PW6B95-D3(BJ)//ωB97X-D3(BJ) gives the product complex of the gas-phase reaction HfCp2Cl2 + SiF(OH)(OSiH3)2 → Hf(OSiF(OSiH3)2)CpCl2 + CpH (singlet; second reactant: a molecular model of a silanol beside a fluoride; surface modeled: silica) (remark: not checked against measurements) a H(298 K) − ΣH(free reactants, 298 K) of -47.1 kJ/mol.